Calculated properties

Task: estimate the r²SCAN result for titanium orthosilicate (TiSiO4) (Cmmm, No. 65) (at 15 GPa).
Answer: longest Si–neighbour distance in the first coordination sphere 1.786 Å and relative change in volume ΔV/V0 -4.883 %

Q: What does r²SCAN give for SiGe (Fmmm) (-0.5% biaxial strain in the (001) plane)?
A: The longest Si–neighbour distance in the first coordination sphere is 2.423 Å and the strain perpendicular to the (001) plane is 0.347 %.